Simulation summary

[LAK] La2C3 in I-43d: calculated E_gap = 0.0 eV; vs measured: band gap = 0 eV (a metal, no gap)
[PET-OMat-S (machine-learned potential)] PtCuAl in P3m1: softest optical mode frequency at q = 0 (negative if unstable) = 87.01 cm^-1
[HSE] Ge-I: calculated minimum direct band gap = 0.298 eV
[GGA-PBEsol] Pb2AsTaO6 in Amm2, [001] axis strained uniaxially by +1%: energy relative to the unstrained structure = 0.133 meV/atom, σ (uniaxial, tension positive) = 0.599 GPa
[GGA-PBEsol] TaNb2N3 in Amm2, uniaxially strained by +1.5% along [100], zero transverse strain: DOS within ~0.2 eV of EF = 0.076 states/eV per atom, energy relative to the unstrained structure = 5.768 meV/atom, σ (uniaxial, tension positive) = 11.87 GPa
[GGA-PBE] scheelite-type NaO4I: ε(0) = 9; vs measured: static permittivity = 6.3 (scheelite structure, polycrystal, 298 K)
[PBE+D3(BJ)] Au4AsF in P-43m: volume = 24 Å3/atom
[GGA-PBEsol] CdHgSSe in P3m1: volume = 27 Å3/atom